compound & system & functional & remark & result \\
\hline
Al(acac)3 adsorbed on α-cristobalite SiO2(101) with 4.9 single silanols per nm² & coverage 0.61 per nm², intact & r²SCAN+rVV10 & - & distortion energy of the surface on adsorption 0.31 eV; molecular deformation energy on adsorption 0.11 eV; ΔE_int of the deformed adsorbate and slab -1.89 eV; nonlocal dispersion contribution to the adsorption energy -0.64 eV \\
NF3 on an a-Al2O3 slab with a surface density of 7.2 F per nm² & coverage 0.90 per nm², intact & r²SCAN+rVV10 & partly dissociated, with a bond stretched by over 18%; one small patch, and a learned potential made the glass; the surface is metastable, as it has a lower form; at best metastable, as a reacted form is lower in r2SCAN+rVV10 & distortion energy of the surface on adsorption 0.34 eV; molecular deformation energy on adsorption 0.59 eV; ΔE_int of the deformed adsorbate and slab -1.50 eV; nonlocal dispersion contribution to the adsorption energy -0.17 eV; change in vibrational zero-point energy (ZPE) due to adsorption 0.03 eV; highest adsorbate harmonic frequency 1120 cm-1 \\
BuSH adsorbed on bare Ru(0001) & coverage 0.99 per nm², intact & r²SCAN+rVV10 & at best metastable, as a reacted form is lower in r2SCAN+rVV10 & distortion energy of the surface on adsorption 0.10 eV; molecular deformation energy on adsorption 0.06 eV; ΔE_int of the deformed adsorbate and slab -2.25 eV; nonlocal dispersion contribution to the adsorption energy -0.58 eV \\
ZnEt2 adsorbed on bare monoclinic HfO2(-111) & coverage 0.76 per nm², intact & r²SCAN+rVV10 & - & distortion energy of the surface on adsorption 0.31 eV; molecular deformation energy on adsorption 0.52 eV; ΔE_int of the deformed adsorbate and slab -2.47 eV; nonlocal dispersion contribution to the adsorption energy -0.61 eV \\
H2S on a Ge(100)-(2×1) slab whose dimer atoms each carry one H & coverage 0.78 per nm², intact & r²SCAN+rVV10 & - & distortion energy of the surface on adsorption 0.01 eV; molecular deformation energy on adsorption 0.00 eV; ΔE_int of the deformed adsorbate and slab -0.23 eV; nonlocal dispersion contribution to the adsorption energy -0.15 eV; change in vibrational zero-point energy (ZPE) due to adsorption 0.04 eV; highest adsorbate harmonic frequency 2680 cm-1 \\
NH2 on an otherwise clean Al(111) surface & coverage 0.91 per nm², intact & r²SCAN+rVV10 & - & distortion energy of the surface on adsorption 0.25 eV; molecular deformation energy on adsorption 0.02 eV; ΔE_int of the deformed adsorbate and slab -3.38 eV; nonlocal dispersion contribution to the adsorption energy -0.11 eV; change in vibrational zero-point energy (ZPE) due to adsorption 0.19 eV; highest adsorbate harmonic frequency 3488 cm-1 \\
AsH3 adsorbed on β-Si3N4(0001) carrying 6.0 F atoms and 6.0 NH groups per square nanometre & coverage 0.67 per nm², intact & r²SCAN+rVV10 & - & distortion energy of the surface on adsorption 0.01 eV; molecular deformation energy on adsorption 0.00 eV; ΔE_int of the deformed adsorbate and slab -0.29 eV; nonlocal dispersion contribution to the adsorption energy -0.16 eV; change in vibrational zero-point energy (ZPE) due to adsorption 0.03 eV; highest adsorbate harmonic frequency 2216 cm-1 \\
SF6 on the 0.5 ML threefold-O (2×1) precovered Mo(110) surface & coverage 0.89 per nm², intact & r²SCAN+rVV10 & at best metastable, as a reacted form is lower in r2SCAN+rVV10 & distortion energy of the surface on adsorption 0.00 eV; molecular deformation energy on adsorption 0.01 eV; ΔE_int of the deformed adsorbate and slab -0.34 eV; nonlocal dispersion contribution to the adsorption energy -0.27 eV \\
adsorbed SiH2Cl2 on the distorted bare c-TaN(100) surface & coverage 0.65 per nm², intact & r²SCAN+rVV10 & the thin slab distorts; the surface is metastable, as it has a lower form; at best metastable, as a reacted form is lower in r2SCAN+rVV10 & distortion energy of the surface on adsorption 0.47 eV; molecular deformation energy on adsorption 2.82 eV; ΔE_int of the deformed adsorbate and slab -5.86 eV; nonlocal dispersion contribution to the adsorption energy -0.44 eV; change in vibrational zero-point energy (ZPE) due to adsorption 0.02 eV; highest adsorbate harmonic frequency 2255 cm-1 \\
adsorption system of Si2Cl6 on hydroxylated Y2O3(111) (bixbyite), 3.1 bridging OH nm^-2 & coverage 0.52 per nm², intact & r²SCAN+rVV10 & partly dissociated, with a bond stretched by over 18%; at best metastable, as a reacted form is lower in r2SCAN+rVV10 & distortion energy of the surface on adsorption 1.47 eV; molecular deformation energy on adsorption 3.54 eV; ΔE_int of the deformed adsorbate and slab -7.86 eV; nonlocal dispersion contribution to the adsorption energy -0.65 eV \\
(2,4-dimethylpentadienyl)(ethylcyclopentadienyl)ruthenium adsorbed on diamond(100)-(2×1), with one H on each dimer atom & coverage 0.99 per nm², intact & r²SCAN+rVV10 & - & distortion energy of the surface on adsorption 0.00 eV; molecular deformation energy on adsorption 0.02 eV; ΔE_int of the deformed adsorbate and slab -0.68 eV; nonlocal dispersion contribution to the adsorption energy -0.62 eV \\
H2O2 adsorbed on TiN(111) whose next N layer is made up entirely of O, with one H per three O, attached to O & coverage 1.08 per nm², intact & r²SCAN+rVV10 & an idealized termination; at best metastable, as a reacted form is lower in r2SCAN+rVV10 & distortion energy of the surface on adsorption 0.09 eV; molecular deformation energy on adsorption 0.08 eV; ΔE_int of the deformed adsorbate and slab -1.00 eV; nonlocal dispersion contribution to the adsorption energy -0.16 eV; change in vibrational zero-point energy (ZPE) due to adsorption 0.08 eV; highest adsorbate harmonic frequency 3474 cm-1 \\